First-principles data

We ran r2SCAN+rVV10 on Na2HgZrSe4 (space group P2/m) and found that its m*_DOS (electrons) is 1.5 mₑ, its effective conduction band density of states (300 K) is 4.6e+19 per cm³, its energy separation between the two lowest conduction bands is 0.48 eV, its effective mass of holes is 0.52 mₑ, its hole DOS mass m_dh is 1.1 mₑ and its valence-band effective DOS at 300 K is 3.1e+19 per cm³. When La5RuBi2 (space group Pnma) is calculated with r2SCAN+rVV10, the avg. Bader vol. (La) is 27.1 Å³, the avg. Bader vol. (Ru) is 32.7 Å³ and the avg. Bader vol. (Bi) is 42.7 Å³. We ran r2SCAN meta-GGA on La5Mg2Al (space group I4/mmm) and found that its avg. Bader vol. (La) is 31.7 Å³, its avg. Bader vol. (Mg) is 28.0 Å³ and its avg. Bader vol. (Al) is 38.5 Å³. When CaMgS2 (space group R-3m) is calculated with r2SCAN meta-GGA, the m_e* (∥ ab) is 0.46 mₑ and the electron mass parallel to the c-axis is 0.48 mₑ. When Ba2Ag4GaSn3 (space group P-4m2) is calculated with r2SCAN meta-GGA, the avg. Bader vol. (Ba) is 27.7 Å³, the avg. Bader vol. (Ag) is 24.5 Å³, the avg. Bader vol. (Ga) is 22.6 Å³ and the avg. Bader vol. (Sn) is 28.2 Å³. When PtBr2Cl2 (space group Cmmm) is calculated with r2SCAN+rVV10, the m*_DOS (electrons) is 1.4 mₑ, the effective conduction band density of states (300 K) is 4.4e+19 per cm³, the energy separation between the two lowest conduction bands is 0.81 eV, the effective mass of holes is 2.1 mₑ, the hole DOS mass m_dh is 4.3 mₑ and the valence-band effective DOS at 300 K is 2.2e+20 per cm³. We ran r2SCAN+rVV10 on K2BiNpS4 (space group P2/m) and found that its zz component of the Bi electric-field-gradient tensor in its principal axis system is 6.91 ×10²¹ V/m², its asymmetry parameter of the electric field gradient at Bi is 0.60, its absolute value of eQV_zz/h at the bismuth nucleus is 70.5 MHz and its highest nuclear quadrupole resonance frequency of bismuth is 11.4 MHz. When CoTi5N6 (space group C2/m) is calculated with r2SCAN meta-GGA, the avg. Bader vol. (Co) is 8.8 Å³, the avg. Bader vol. (Ti) is 7.5 Å³ and the avg. Bader vol. (N) is 11.1 Å³. When Sr2Pt (space group C2/m) is calculated with r2SCAN+rVV10, the interband contribution to ε_2 at 3 eV is 6.7 and the interband contribution to ε_2 at 5 eV is 3.5. When In(SeO3)F (space group P-1) is calculated with r2SCAN meta-GGA, the energy above hull (E_hull) is 0.0 meV/atom, the E_coh per atom is 3.96 eV per atom and the mass per unit volume is 5.04 g/cc. We ran r2SCAN meta-GGA on Cs3Na2HgF9 (space group P-3m1) and found that its number of 5p electrons per cesium atom in filled states is 5.9, its normalized first moment of the occupied Cs 5p projected density of states about E_F is -5.02 eV, its number of 5d electrons per mercury atom in filled states is 9.3, its normalized first moment of the occupied Hg 5d projected density of states about E_F is -6.22 eV, its number of 2p electrons per fluorine atom in filled states is 5.7 and its normalized first moment of the occupied F 2p projected density of states about E_F is -1.89 eV. We ran r2SCAN+rVV10 on anti-Ruddlesden–Popper Ca4Bi2O and found that its B_0 is 51 GPa.